Computed values

formula  space group  case  method  d_min(Sb–Ge), q = +1 [Å]  distance of the Sb atom from the lattice site, charge +1 [Å]  d_min(Sb–Ge), q = 0 [Å]  distance of the Sb atom from the lattice site, charge 0 [Å]  d_min(Sb–Ge), q = -1 [Å]  distance of the Sb atom from the lattice site, charge -1 [Å]
alpha-germanium(II) selenide  Pnma, #62  selenium-site antimony  r²SCAN+rVV10  2.69  0.42  2.69  0.13  2.68  0.18